DFT results

bare m-HfO2(-111) surface, surface Hf atom (bonded to 6 O, and to O of the adsorbate; 1.3 Å below the adsorbate-free surface's top heavy atom) beside intact adsorbed AlMe2(OiPr), coverage 0.76 per nm² by HSE06 ΔSCF on r2SCAN+rVV10 geometries (remark: its lab check passed, but had no case like this; less sure for a transition metal in a compound) → Hf 4f7/2 core-level shift with respect to the substrate line 0.08 eV